Calculated properties

Crystal & Space group & Theory & Lowest zone-centre optic mode frequency (negative when imaginary) [cm^-1] \\
\hline
B4CrMoNb4 & #83 & PET-OMat-S (machine-learned potential) & 157.8 \\